Within PET-MAD-S 1.6 (machine-learned potential), Ag2MgCa3 in P4/mmm, no. 123 is found to have a shear modulus (Hill average) of 16.62 GPa, a Young's modulus (Hill average) of 43.11 GPa, an elastic constant C11 of 53.20 GPa, an elastic constant C12 of 24.98 GPa, an elastic constant C13 of 29.15 GPa and an elastic constant C33 of 45.78 GPa.

Ca2Li2SeTeF2 in P4mm was studied in SevenNet-0 (machine-learned potential), where its shear modulus (Hill average) equals 20.28 GPa, its Young's modulus (Hill average) equals 52.97 GPa, its elastic constant C11 equals 80.00 GPa, its elastic constant C12 equals 26.36 GPa, its elastic constant C13 equals 31.16 GPa and its elastic constant C33 equals 72.17 GPa.

SnGe3Si8 in P3m1, no. 156 was studied in PBEsol, where its shear modulus (Hill average) equals 49.01 GPa, its Young's modulus (Hill average) equals 122.1 GPa, its elastic constant C11 equals 147.8 GPa, its elastic constant C12 equals 50.32 GPa, its elastic constant C13 equals 38.52 GPa and its elastic constant C33 equals 168.6 GPa.

Within PET-MAD-S 1.6+D3(BJ) (machine-learned potential), ZnCd4Mg2Te7 in R3m, no. 160 is found to have a shear modulus (Hill average) of 13.43 GPa, a Young's modulus (Hill average) of 36.25 GPa, an elastic constant C11 of 61.81 GPa, an elastic constant C12 of 30.36 GPa, an elastic constant C13 of 27.41 GPa and an elastic constant C33 of 67.49 GPa.

Within SevenNet-0 (machine-learned potential), ZrY2LaO in P4/mmm, no. 123 (remark: doubtful: it relaxed to a cell whose proportions differ from the given one's by over 8%) is found to have a shear modulus (Hill average) of 22.12 GPa, a Young's modulus (Hill average) of 59.44 GPa, an elastic constant C11 of 92.82 GPa, an elastic constant C12 of 46.21 GPa, an elastic constant C13 of 48.98 GPa and an elastic constant C33 of 96.03 GPa.

CuScSSe in C2/m, no. 12 was studied in SevenNet-l3i5+D3(BJ) (machine-learned potential), where its shear modulus (Hill average) equals 22.98 GPa, its Young's modulus (Hill average) equals 61.82 GPa, its Poisson's ratio (Hill average) equals 0.345, its longitudinal speed of sound in a polycrystal equals 4.479 km/s, its transverse speed of sound in a polycrystal equals 2.178 km/s and its elastic Debye temperature equals 273.9 K.

AgTiZr in P4/mmm, no. 123 was studied in SevenNet-l3i5 (machine-learned potential), where its shear modulus (Hill average) equals 29.29 GPa, its Young's modulus (Hill average) equals 80.76 GPa, its elastic constant C11 equals 132.3 GPa, its elastic constant C12 equals 88.39 GPa, its elastic constant C13 equals 107.6 GPa and its elastic constant C33 equals 135.4 GPa.

Within Stillinger-Weber (force field), ordered Cd0.6Zn0.4S0.2Se0.8 in R3m, no. 160 is found to have a shear modulus (Hill average) of 31.88 GPa, a Young's modulus (Hill average) of 81.33 GPa, an elastic constant C11 of 113.7 GPa, an elastic constant C12 of 41.09 GPa, an elastic constant C13 of 33.88 GPa and an elastic constant C33 of 100.5 GPa.

ordered In0.5Al0.5Y2Zn in R-3m, no. 166 was studied in PET-OMAD-S (machine-learned potential), where its shear modulus (Hill average) equals 28.94 GPa, its Young's modulus (Hill average) equals 74.86 GPa, its elastic constant C11 equals 113.2 GPa, its elastic constant C12 equals 40.02 GPa, its elastic constant C13 equals 27.83 GPa and its elastic constant C33 equals 125.2 GPa.

Within PET-OMAD-S (machine-learned potential), YScN2 in P-3m1, no. 164 is found to have a shear modulus (Hill average) of 137.9 GPa, a Young's modulus (Hill average) of 329.2 GPa, an elastic constant C11 of 357.7 GPa, an elastic constant C12 of 91.83 GPa, an elastic constant C13 of 86.56 GPa and an elastic constant C33 of 367.6 GPa.

Within PET-OMat-S (machine-learned potential), Nb3Ta2HfN6 in P-6m2, no. 187 is found to have a shear modulus (Hill average) of 168.1 GPa, a Young's modulus (Hill average) of 429.9 GPa, an elastic constant C11 of 548.0 GPa, an elastic constant C12 of 215.3 GPa, an elastic constant C13 of 201.8 GPa and an elastic constant C33 of 581.7 GPa.

PdAuIn4 in P4/mmm was studied in PET-OMat-S (machine-learned potential), where its shear modulus (Hill average) equals 25.05 GPa, its Young's modulus (Hill average) equals 65.42 GPa, its elastic constant C11 equals 88.53 GPa, its elastic constant C12 equals 36.93 GPa, its elastic constant C13 equals 42.48 GPa and its elastic constant C33 equals 84.65 GPa.